First-principles data

- orthorhombic MgFePt₂ in Pmmm: DFT (PBEsol) (remark: doubtful) magneto-crystalline anisotropy energy per atom (positive values indicate an easy axis) 0.226 meV/atom, magneto-crystalline anisotropy energy (MAE) per volume (positive values favour an easy axis) 2.512 MJ/m³
- tetragonal Mg₂Cd₂CoCu₃ in P4mm, superlattice period 1 + 1: DFT-LDA magneto-crystalline anisotropy energy per atom (positive values indicate an easy axis) 0.008 meV/atom, magneto-crystalline anisotropy energy (MAE) per volume (positive values favour an easy axis) 0.091 MJ/m³, orbital part of the moment on the most strongly magnetic element 0.086 Bohr magnetons, Voigt-Reuss-Hill Poisson ratio ν_VRH 0.350, longitudinal wave velocity of the polycrystalline aggregate 4.530 km/s, transverse acoustic velocity vT in polycrystalline form 2.175 km/s
- tetragonal Pt₂Ni in I4/mmm: DFT-LDA (remark: doubtful) magneto-crystalline anisotropy energy per atom (positive values indicate an easy axis) 0.020 meV/atom, magneto-crystalline anisotropy energy (MAE) per volume (positive values favour an easy axis) 0.244 MJ/m³
- tetragonal Pt₄CoNi in P4/mmm, superlattice period 1 + 1: DFT-LDA (remark: doubtful) magneto-crystalline anisotropy energy per atom (positive values indicate an easy axis) 0.072 meV/atom, magneto-crystalline anisotropy energy (MAE) per volume (positive values favour an easy axis) 0.867 MJ/m³
- FeCo2Ir2ZnGa2 in P4mm, 1 + 1 superlattice: DFT-LDA magneto-crystalline anisotropy energy per atom (positive values indicate an easy axis) -0.174 meV/atom, magneto-crystalline anisotropy energy (MAE) per volume (positive values favour an easy axis) -2.313 MJ/m³, orbital part of the moment on the most strongly magnetic element 0.062 Bohr magnetons, Voigt-Reuss-Hill Poisson ratio ν_VRH 0.315, longitudinal wave velocity of the polycrystalline aggregate 5.407 km/s, transverse acoustic velocity vT in polycrystalline form 2.812 km/s
- MgFePdPt in Pmmm, 2 + 2 superlattice: DFT (PBEsol) (remark: doubtful) magneto-crystalline anisotropy energy per atom (positive values indicate an easy axis) 0.087 meV/atom, magneto-crystalline anisotropy energy (MAE) per volume (positive values favour an easy axis) 0.964 MJ/m³
- tetragonal WFePt₂ in P4/mmm: DFT (PBEsol) (remark: doubtful: the k-mesh, or the interpolation on it, may be too coarse) magneto-crystalline anisotropy energy per atom (positive values indicate an easy axis) 0.306 meV/atom, magneto-crystalline anisotropy energy (MAE) per volume (positive values favour an easy axis) 3.437 MJ/m³